## Cl diffusion along the Σ3 (112)[1-10] symmetric tilt grain boundary in bcc Mo
r2SCAN results
remark: this method missed its lab check
segregation energy referenced to the solute's lowest-energy site in bulk Mo (negative values favor segregation): -0.63 eV